First-principles data

| Crystal | Space group | System | Functional | Result |
|---|---|---|---|---|
| In3GaP2Sb2 | C2 | +1% (100) biaxial strain | DFT-HSE06 | computed smallest direct gap 0.731 eV; E_strained − E_unstrained 1.494 meV per atom; ⟨σ∥⟩ (tension positive) 0.833 GPa |
| CsZnInCl6 | P312 | - | DFT-PBEsol | ΔEf -1.40 eV per atom |